Within r²SCAN+rVV10, Nd3ZnO (Cmcm) (remark: 4f moments left out) is found to have a net magnetization of 0.0 μB per atom.
Within r²SCAN, the Ni4 Ti3 Zn1 (01-18) surface (R-3m, #166) (spin polarisation off) is found to have an E_surf of 1.8 J m⁻².
Bi6WO12 (R-3) was studied in HSE, where its calculated minimum direct band gap equals 3.66 eV and its calculated energy gap including spin-orbit interaction equals 2.82 eV.
Within a search for surface states (r²SCAN), In2GeS4 (C2/m) is found to have a calculated intrusion of empty surface bands into the bulk gap of 0.00 eV, a calculated band gap narrowing due to occupied surface states of 0.00 eV and a calculated energy range of the band gap covered by surface states of 0.00 eV.
Within r²SCAN, Bi1 Ti63 (Fmm2, #42) is found to have a volume of 17 A^3/atom.
Within band alignment (HSE06, as a correction to r²SCAN+U), the Ni4 O8 Sr1 (0001) surface (R-3m, #166) (remark: about 3.3 eV less on a face of like energy) is found to have a HSE06 CBO vs. GaAs of 2.37 eV.
In1 Pr1 S2 (R-3m, #166) was studied in HSE06 with spin-orbit coupling where it matters, averaged at 300 K, over all directions (remark: without spin-orbit coupling), where its average effective mass of holes with the HSE06 hybrid functional equals 0.29 mₑ.
Within r²SCAN, interstitial H in NiZnGa (Pnma) is found to have a single-atom hydrogen binding energy in the host of -0.56 eV, an effective volume of one added hydrogen atom of 8.5 Å^3 and a change in the cell's net magnetic moment due to a single hydrogen interstitial of 0.00 μB.
Within HSE, Gd2S3-type scandium sesquioxide is found to have a calculated minimum direct band gap of 3.97 eV. Measurements on Sc2O3 (cubic, Ia-3) find a band gap of 6.0 eV.
Within RPBE, a (001) slab of CaNiN (calcium nickel nitride) (P4_2/mmc, #131) (remark: on (001), C next to N and Ni, O to Ca and Ni) is found to have a DFT-RPBE CO2 dissociation barrier starting from the gas-phase molecule of 0.469 eV, a DFT-RPBE CO2 dissociation barrier relative to the adsorbed molecule of 1.34 eV and a RPBE transition-state energy for CO2 dissociation of 0.47 eV.
Al1 I1 Te1 (Pnma, #62) was studied in r²SCAN+rVV10, where its volume equals 36 A^3/atom.
Bi5 O12 Pt2 (C2/m, #12) was studied in r²SCAN (remark: with spin-orbit coupling), where its energy relative to competing phases equals 59 meV per atom.
Fe14 Ge1 In1 (P4/mmm, #123) was studied in r²SCAN, where its calculated E_gap equals 0.0 eV.
As1 Bi1 Se3 (R3m, #160) was studied in HSE, where its calculated E_gap equals 0.6 eV.
Ag2 Cd1 Se4 Si1 (I-42m, #121) was studied in r²SCAN+rVV10, where its incompressibility equals 57 GPa.
Within r²SCAN, Pb3(PO4)2 (trilead bis(orthophosphate)) (C2/c, #15) is found to have a ρ_calc of 6.80 g cm⁻³, an energy relative to competing phases of -18 meV per atom and an E_coh of 4.99 eV per atom. When it is measured, the density is 7.45 g/cm³.